With DFT-r2SCAN, we obtain for LaSnBi (Cmcm) a G-modulus of 33 GPa and a tensile modulus of 83 GPa.

Calculations on the orthorhombic BaGeO3(001)/rhombohedral Al2O3(0001) interface with r²SCAN+rVV10 yield an interface separation energy of 1.73 J/m², a shortest distance across the interface of 1.77 Å and an interface dipole Δ of -1.04 eV.

Calculations on the cubic LuPd(111)/rhombohedral MgPSe3(0001) interface with r²SCAN+rVV10 (remark: this method failed a lab check: work of separation) yield an interface separation energy of 2.29 J/m².

Calculations on Ca6N3ClF2 (P-3m1) with DFT-r2SCAN yield a heat of formation of -2.11 eV per atom.

Calculations on chalcopyrite CuAlTe2(110) contacted by marcasite-type CuSe2(101) with r²SCAN+rVV10 with HSE06 band edges (remark: this method failed a lab check: a barrier's change between two metals on one substrate) yield an electron barrier height of 1.77 eV and a hole barrier height of 0.338 eV.

Calculations on the monoclinic BiScO3(010)/cubic ZnSe(110) heterojunction with r²SCAN+rVV10 with HSE06 band edges yield a band offset VBM(BiScO3) − VBM(ZnSe) of -1.17 eV and a band offset CBM(BiScO3) − CBM(ZnSe) of 0.0696 eV.

Calculations on P63cm GdInO3(11-20) on I-42d CuGaSe2(101) with r²SCAN+rVV10 yield an interface separation energy of 0.644 J/m², a shortest distance across the interface of 1.85 Å and an interface dipole Δ of -0.765 eV.

With r²SCAN+rVV10 with HSE06 band edges, we obtain for the Bi(0001)/arsenene monolayer contact (remark: this method failed a lab check: a barrier's change between two contacts, against spectra) an electron barrier height of 0.528 eV and a hole barrier height of 1.58 eV.